First-principles data

* SrAl2C2 in P-3m1: r2SCAN+rVV10 atomic volume 14.0 Å^3/atom
* Ba2HgBi2 in #71: r2SCAN+rVV10 formation energy from the elements -0.86 eV per atom
* ullmannite-type PdSbS: PBEsol with the coupling to phonons γ 5.13 mJ/(mol K²)
* Cu2SiSe3 in #9: HSE06 hybrid DFT theoretical bandgap energy 1.49 eV